formula & symmetry & case & method & remark & result \\
\hline
baddeleyite (ZrO2) & - & Ca dopant on a Zr site paired with a N dopant on an O site, charge +2, spin 1/2, on the O site with 3 Zr at a mean 2.09 Å, about C1 symmetry, nucleus: O with 1 N at 1.33 Å, 2 Zr at 2.22 to 2.49 Å and 1 Ca at 2.30 Å, 1.33 Å from the atom with the most spin & DFT-HSE06 & - & isotropic ¹⁷O hyperfine coupling a -19.0 MHz; axial ¹⁷O hyperfine coupling b (A∥ = a + 2b) -32.8 MHz; quadrupole coupling eQVzz/h of ¹⁷O -11.8 MHz; field-gradient asymmetry η 0.42; net spin on the atom (in its Voronoi cell) 0.176 electrons; net s spin on the atom (in its PAW sphere) 0.003 electrons \\
monoclinic HfO2 & P21/c & Rh on Hf's site, charge +1, spin 1, about C1 symmetry, nucleus: O with 1 Rh at 2.14 Å and 3 Hf at 2.17 to 2.37 Å, 2.14 Å from the atom with the most spin & DFT-HSE06 & - & isotropic ¹⁷O hyperfine coupling a -2.98 MHz; axial ¹⁷O hyperfine coupling b (A∥ = a + 2b) -3.52 MHz; quadrupole coupling eQVzz/h of ¹⁷O -4.57 MHz; field-gradient asymmetry η 0.06; net spin on the atom (in its Voronoi cell) 0.032 electrons; net s spin on the atom (in its PAW sphere) 0.001 electrons \\
alpha-Al2O3 & - & N dopant on an O site paired with a Zn dopant on an Al site, charge 0, spin 1, about C1 symmetry, nucleus: O with 4 Al at 1.85 to 2.03 Å, 2.7 Å from the atom with the most spin & r²SCAN on HSE06 geometries & in a test radical the isotropic part was over 25% off the all-electron value & isotropic ¹⁷O hyperfine coupling a -6.82 MHz; axial ¹⁷O hyperfine coupling b (A∥ = a + 2b) -4.13 MHz \\
ordered Hf0.5Zr0.5O2 & Pc, No. 7 & W dopant on a Hf site paired with a vacancy on the O sublattice, polar orthorhombic phase, Hf and Zr in alternate (001) planes, charge -1, spin 1/2, on the O site with 1 Hf and 2 Zr at a mean 2.11 Å, about C1 symmetry, nucleus: O with 2 Zr at 2.02 to 2.19 Å and 1 Hf at 2.11 Å, 3.56 Å from the atom with the most spin & PBEsol on HSE06 geometries & this charge is never the stable one; the ground state is unsure & isotropic ¹⁷O hyperfine coupling a -4.57 MHz; axial ¹⁷O hyperfine coupling b (A∥ = a + 2b) -1.84 MHz; quadrupole coupling eQVzz/h of ¹⁷O 1.22 MHz; net spin on the atom (in its Voronoi cell) 0.019 electrons \\
monoclinic Ga2O3 & - & F dopant on an O site paired with a Mg dopant on a Ga site, charge +1, spin 1/2, on the O site with 3 Ga at a mean 1.91 Å and the Ga site with 6 O at a mean 2.00 Å, about C1 symmetry, nucleus: O with 3 Ga at 1.85 to 1.93 Å, 2.77 Å from the atom with the most spin & DFT-HSE06 & - & isotropic ¹⁷O hyperfine coupling a -4.35 MHz; axial ¹⁷O hyperfine coupling b (A∥ = a + 2b) -5.52 MHz; quadrupole coupling eQVzz/h of ¹⁷O 6.68 MHz; field-gradient asymmetry η 0.13; net spin on the atom (in its Voronoi cell) 0.029 electrons; net s spin on the atom (in its PAW sphere) 0.001 electrons \\